{"formula": "KSc2BiO6", "sg": "R3", "case": "pressurized to 8 GPa", "xc": "DFT-r2SCAN", "calculated band gap Eg [eV]": 1.9}
{"formula": "CuAl2-type In2Cu", "sg": "I4/mcm", "case": "+1.5% shear strain between [001] and [100]", "xc": "DFT-PBEsol", "remark": "without LO-TO splitting", "ω_max(Γ) [1/cm]": 172}
{"formula": "Ba2LaTaO6", "sg": "C2/m", "xc": "DFT-PBEsol", "formation energy from the elements [eV atom⁻¹]": -3.2}
{"formula": "NbRu2", "sg": "Fd-3m", "xc": "DFT-HSE06", "bulk modulus B0 [GPa]": 291}
{"formula": "MgCdTeS", "sg": "Pm", "xc": "PET-MAD-S 1.6 (machine-learned potential)", "formation energy from the elements [eV atom⁻¹]": -0.9}
{"formula": "ZnZr3", "sg": "Cmcm", "case": "at the lattice parameters of MgZr3", "xc": "DFT-PBEsol", "DOS near EF (about ±0.2 eV) [states/eV per atom]": 1.324}
{"formula": "AlSc3Ru2", "sg": "P4/mmm", "case": "at the lattice parameters of MgSc3Ru2", "xc": "AM05", "DOS near EF (about ±0.2 eV) [states/eV per atom]": 0.533}
{"formula": "Cu3NbSe3Te", "sg": "R3m", "xc": "DFT-r2SCAN", "remark": "without LO-TO splitting", "ω_max(Γ) [1/cm]": 313}
{"formula": "Mg2HgO3", "sg": "P-6m2", "xc": "SCAN+rVV10", "V/N [Å³/atom]": 13}
{"formula": "AgCu2SbTe4", "sg": "I-42m", "case": "(110) plane strained biaxially by +0.75%", "xc": "MACE-MPA-0 (machine-learned potential)", "V/N [Å³/atom]": 31}
{"formula": "Cu2TeBr6", "sg": "R-3", "case": "-1.2% uniaxial strain along [1-100]", "xc": "HSE06+D3", "calculated direct band gap [eV]": 2.580, "E(ε) − E(0) [meV per atom]": 0.229}
{"formula": "Al2PAs", "sg": "P21/m", "xc": "DFT (LDA)", "formation energy from the elements [eV atom⁻¹]": -0.3}
{"formula": "InGa2Sb2P", "sg": "Cmc21", "xc": "AK13", "hole effective mass (harmonic mean over directions) [m₀]": 0.128}
{"formula": "HfZr3O2", "sg": "C2/m", "xc": "DFT-r2SCAN", "DOS near EF (about ±0.4 eV) [states/eV per atom]": 0.419, "ω_max(Γ) of the simulation cell [1/cm]": 442.0, "excess enthalpy over a mechanical mixture of Pnnm Zr2O and Pnnm Hf2O [meV per atom]": 1.377}
{"formula": "α-Sr2VO4", "sg": "I4/mmm", "case": "+2.4% biaxial strain in the (100) plane, other dimensions held", "xc": "DFT-PBEsol", "magnetic moment [μB per atom]": 0.1}
{"formula": "Sr3As2O8", "sg": "R-3m", "xc": "HSE06+BSE", "ground-state direct-exciton binding energy [eV]": 0.745, "optical gap (lowest bright exciton) [eV]": 5.482, "589 nm refractive index with excitonic contributions included": 1.864}
{"formula": "LuCuSn", "sg": "P63mc", "xc": "DFT (LDA)", "V/N [Å³/atom]": 19}
{"formula": "Ag2MnSbS4", "sg": "I-42m", "xc": "DFT-r2SCAN", "calculated band gap Eg [eV]": 0.0}
{"formula": "Sr2Fe2OS2Cl2", "sg": "I4/mmm", "xc": "MACE-MPA-0 (machine-learned potential)", "remark": "without LO-TO splitting", "ω_max(Γ) [1/cm]": 285}
{"formula": "Ti4Ni4In2BiSb", "sg": "I-4", "xc": "DFT-r2SCAN", "V/N [Å³/atom]": 17}
{"formula": "Ga2Al3P3Bi2", "sg": "Imm2", "xc": "DFT-PBEsol", "formation energy from the elements [eV atom⁻¹]": -0.2}
{"formula": "Pb2Cd2SSe3", "sg": "Pm", "case": "shear strain of +2.4% between the [001] and [010] directions", "xc": "DFT-HSE06", "average nearest-neighbor distance [Å]": 2.838, "shortest bond length from Se to its first coordination sphere [Å]": 2.805, "longest Se–X distance (X = first-shell neighbor) [Å]": 3.077}
{"formula": "β-BeO", "case": "ε_biax = +4.5% in the (110) plane, all other strains zero", "xc": "DFT-r2SCAN", "calculated direct band gap [eV]": 7.134, "expt.": "unstrained BeO (P63mc): band gap 10.6 eV"}
{"formula": "Ti2Fe3P2", "sg": "R3m", "xc": "r²SCAN-L", "remark": "doubtful", "electron effective mass m* [m₀]": 3.25}
{"formula": "B2Al3N3P2", "sg": "R3m", "xc": "DFT-r2SCAN", "DOS near EF (about ±0.2 eV) [states/eV per atom]": 0.097}
{"formula": "SrAg2Se2", "sg": "R-3m", "xc": "SevenNet-0 (machine-learned potential)", "V/N [Å³/atom]": 25}
{"formula": "Cs2Sn2Br5Cl", "sg": "Pmc21", "xc": "DFT-r2SCAN", "mean Cl NN distance [Å]": 2.913}
{"formula": "Tl2SeSO5", "sg": "P1", "xc": "DFT-PBEsol", "V/N [Å³/atom]": 19}
{"formula": "LiCdPO4", "sg": "I-4", "xc": "optB88-vdW", "hole effective mass (harmonic mean over directions) [m₀]": 3.594}
{"formula": "Ca4AuCu", "sg": "I422", "case": "(001) plane strained biaxially by -1%", "xc": "SevenNet-0 (machine-learned potential)", "V/N [Å³/atom]": 29}
{"formula": "Ti2Sn3S4Se6", "sg": "P3m1", "xc": "rev-vdW-DF2", "formation energy from the elements [eV atom⁻¹]": -0.7}
{"formula": "BaAuO2", "sg": "P63/mmc", "xc": "DFT-HSE06", "remark": "doubtful: the run may have ended in a false, metastable or unconverged electronic or spin state", "lowest Γ-point phonon frequency excluding acoustic modes (imaginary reported as negative) [1/cm]": -536.8}